Compound	Functional	Remark	Activation enthalpy at 298 K (one step) [kJ/mol]
gas-phase reaction Mo(CH2CHCH2)4 → Mo(CH2CHCH2)2(CH2CHCH) + CH3CHCH2	r²SCAN-D4//PBE0-D3(BJ)	the same calculation in ωB97M-V missed its lab check on main-group barriers	220.5